Simulation summary

When P substituting for Ga in alpha-Ga2O3 [R-3c] (1 in 16) is calculated with HSE06 hybrid DFT, the lattice parameter a is 4.975 angstrom, the lattice constant c is 13.70 angstrom, the average of the 6 shortest interatomic distances from the doping site is 2.147 angstrom and the relative change in mean atomic volume is 1.655 %.

We ran GGA-PBEsol on Er substituting for Ti (Er_Ti) in ilmenite MgTiO3 (site fraction 1/8) and found that its lattice parameter a is 5.101 angstrom, its lattice constant c is 13.89 angstrom, its average of the 6 shortest interatomic distances from the doping site is 2.135 angstrom and its relative change in mean atomic volume is 2.303 %.

When Fe substituting for In (Fe_In) in monoclinic In2Ge2O7 (site fraction 1/8) is calculated with r2SCAN meta-GGA, the lattice parameter a is 6.629 angstrom, the b-axis lattice constant is 8.774 angstrom, the lattice constant c is 4.927 angstrom, the average of the 6 shortest interatomic distances from the doping site is 2.050 angstrom and the relative change in mean atomic volume is -1.905 %.

We ran r2SCAN meta-GGA on N substituting for O (N_O) in CsZn2BO3Cl2 [R32, No. 155] (site fraction 1/12) and found that its lattice parameter a is 4.993 angstrom, its lattice constant c is 28.76 angstrom, its mean distance between the dopant and the closest atom is 1.453 angstrom and its relative change in mean atomic volume is -0.699 %.